First-principles data

crystal & space group & theory & atomic volume [Å3/atom] \\
\hline
Hf$_2$NbC$_3$ & P-3m1 & r²SCAN & 12 \\
Ca5TeSe4 & Immm & MACE-MPA-0 (machine-learned potential) & 28 \\
Pd3Ag & Pm-3m & HSE06 & 16 \\
Rb$_2$HgGeSe$_4$ & I-42m & r²SCAN & 30 \\